Calculated properties

| Crystal | Theory | Result |
|---|---|---|
| singly positively charged ClV defect in cubic SiC with ¹³C and ²⁹Si abundances of 6.48% and 0.5%, respectively, at a strain of (0%, 0%, +1%) | VASP (PBE) and PyCCE | number of nuclear memories per center 0.781; T_2* 0.642 µs |
| NV⁻ defect in diamond containing 2.4% carbon-13 and strained by (+0.5, +0.5, 0)% | Our DFT code (PBE, 216 sites) and PyCCE | number of nuclear memories per center 0.847; T_2* 0.587 µs; T_2 (Hahn echo) 0.423 ms |